Ca1 S2 (Immm) / MACE-MPA-0 (machine-learned potential) / bulk modulus K 46 GPa
Ca1 In1 Li1 Zr1 (F-43m) / HSE12s+SOC / bulk modulus K 52 GPa
Al2 Pd3 Rh1 Ta2 (I4mm) / DFT-PBEsol / bulk modulus K 211 GPa
Nb3 Rh1 (Pm-3n) / DFT-PBEsol / bulk modulus K 220 GPa
Fe3 Ga2 In1 Ir3 Ti3 (Imm2) / MACE-MPA-0 (machine-learned potential) / bulk modulus K 176 GPa
Ag4 Al1 Zn2 (Cmmm) / PET-OMat-S (machine-learned potential) / bulk modulus K 80 GPa
Hf2 Se4 Te2 Zr1 (P3m1) / rVV10 / bulk modulus K 32 GPa
Mg1 Pt2 Ti2 (Immm) / PET-OMat-S (machine-learned potential) / bulk modulus K 143 GPa
B4 Y1 Zr1 (P6/mmm), superlattice, 1/1 stacking / HSE12s / bulk modulus K 210 GPa
Nb2Ni (I4/mcm) / MACE-MPA-0 (machine-learned potential) / bulk modulus K 195 GPa
Pb2BO3Br (P321) / DFT-PBEsol / bulk modulus K 33 GPa
N3 P1 Sr4 (Cm) / PET-OMAD-S (machine-learned potential) / bulk modulus K 29 GPa
YCuGa5 (P4/mmm) / HSEsol / bulk modulus K 84 GPa
Al4 As2 In1 Sb3 (I-4m2) / DFT-PBEsol / bulk modulus K 57 GPa
Pb2WO5 (C2/c) / HSE12 / bulk modulus K 76 GPa
As1 Bi1 P2 Sn2 Zn2 (C2) / PET-MAD-S 1.6 (machine-learned potential) / bulk modulus K 57 GPa